Simulation summary

AgMg2AlSe4 in No. 121 was studied in r2SCAN and r2SCAN+rVV10, where its n_o equals 2.269 and its refractive index for light polarized along the c axis equals 2.211.